With MACE-MPA-0+D3(BJ) (machine-learned potential), we obtain for Sc3Al2N5 (Immm, #71) a formation energy from the elements of -1.7 eV per atom.
With LDA, we obtain for a (110) film of RuTi (about 9 Å thick) an electron work function of 4.9 eV.
With PBE, we obtain for Hg2Zn2S3Se(11-20) (P3m1, #156) (4.1 Å thick film) a surface energy per unit area of 0.1 J/m2.
With LDA, we obtain for a neutral Al_Ga center in GaAlP2 (R3m, #160) (28-atom supercell, elemental reference states) (remark: doubtful: it includes the strain energy of another functional's geometry) an E_f of -0.4 eV.
With PBE, we obtain for a freestanding sheet of WMo2S6 (Cm, #8) (2-layer) (remark: doubtful) a CBM depth below vacuum of 3.9 eV.
With PBEsol, we obtain for W2Co2BP (Pmn2_1, #31) a formation energy from the elements of -0.5 eV per atom.
With LDA, we obtain for SnSi4C3Ge2 (I-4m2) a density of states within about 0.2 eV of the Fermi energy of 0.143 states/eV per atom.
With PET-OMat-S (machine-learned potential), we obtain for Ru5Rh (C2/m, #12) a formation energy from the elements of 0.1 eV per atom.
With PBE, we obtain for TiTaSi2 (Immm, #71) a density of states within about 0.2 eV of the Fermi energy of 0.477 states/eV per atom and a Fermi-surface average of vF of 5.523 10⁵ m/s.
Calculations on the (110) surface of HfTiNbN3 (I4mm) (8.7 Å film) with PBEsol yield an electron work function of 2.8 eV.
With RPBE, we obtain for AuBe(001) (P2_13, #198) (4.7 Å thick film) a density of states within about 0.2 eV of the Fermi energy of 0.288 states/eV per atom.
Calculations on a neutral Hf vacancy in HfPd2 (I4/mmm) (under +2.4% of biaxial strain in the (001) plane, 27-atom cell, Pd-rich) with SevenNet-l3i5 (machine-learned potential) (remark: doubtful) yield an E_f of 0.5 eV.